Formula; Space group; Theory; Result
C8H16Cl2S2Se; C2/c, No. 15; r2SCAN+rVV10; "elastic constant (C44) 6.1 GPa; elastic constant (C55) 5.7 GPa; elastic constant (C66) 5.6 GPa; elastic constant (C15) -0.2 GPa; elastic constant (C25) -0.4 GPa; elastic constant (C35) 0.6 GPa"
Zn4AuPt; C2/m, No. 12; r²SCAN; "absorption of a small sphere in water (400 to 700 nm) 18 μm²/μm³; absorption of a small sphere in water (700 to 1350 nm) 3.0 μm²/μm³"
WFe5Al4; P4/mmm; r²SCAN; largest spin moment within a sphere 2.23 μB
CsI2; C2/m, No. 12; r2SCAN+rVV10 shifted to the HSE06 gap; "refractive index at 589 nm (at 43° from a) 5.50; refractive index at 589 nm (at 44° from c) 1.74; refractive index at 589 nm (along b) 1.74"